DFT results

Compound & Case & Method & Remark & ¹⁷O NMR quadrupolar coupling parameter C_Q [MHz] & η (EFG) \\
\hline
a-In–Ga–Zn–O with cation ratio In:Ga:Zn = 2:3:1 & O atom (neighbours Ga at 1.87 Å (which has 4 O), Ga at 1.93 Å (4 O), Ga at 1.94 Å (5 O); 2.69 Å from the defect) at an O vacancy (charge +2; the missing O was bonded to 1 In, 2 Ga and 1 Zn; nearest metals Zn at 2.2 Å, Ga at 2.3 Å, Ga at 2.3 Å, In at 2.5 Å and Ga at 3.3 Å) & DFT-r2SCAN & such values missed their lab check; a learned potential made the glass; includes a lasting rearrangement of the glass & 5.42 & 0.59 \\